Computed values

Si: silicon with 3 B added and 4 Si removed, in charge state −2, structure 413dc7 by PBEsol => relative energy (starting structure = 0) -2.45 eV